DFT results

When a slab model of the orthorhombic Pca21 ZrO<sub>2</sub> (110) surface (free-standing, 8 cation layers) (polar direction c, 3 O → 2 N exchanges at a density of 1 per 37 Å² on each side) is calculated with one-shot HSE06 on r²SCAN+rVV10 orbitals and geometries (remark: not checked against measurements; the k-mesh can miss a band edge), the electron affinity (from the bulk band edge, mean of both faces) is 0.70 eV.
When a slab model of the orthorhombic Pca21 Hf<sub>0.5</sub>Zr<sub>0.5</sub>O<sub>2</sub> (100) surface (free-standing, 6 cation layers) (polar c axis, alternating Hf/Zr planes, 1 × (O → 2 Cl) per 26 Å² surface cell on each side) is calculated with HSE06 on r²SCAN+rVV10 geometries (remark: not checked against measurements; the k-mesh can miss a band edge), the electron affinity (from the bulk band edge, polarization's positive face) is 3.39 eV and the electron affinity (from the bulk band edge, polarization's negative face) is 3.98 eV.
When a free-standing HfO<sub>2</sub> slab (parent phase: tetragonal P42/nmc, orientation: (112), cation layers: 10) (clean slab, indexed to a 3.6 × 3.6 × 5.2 Å bulk cell) is calculated with r²SCAN+rVV10 (remark: not checked against measurements; it may have no barrier to the lower form; only metastable; the k-mesh can miss a band edge), the electron affinity (from the bulk band edge, mean of both faces) is 2.15 eV.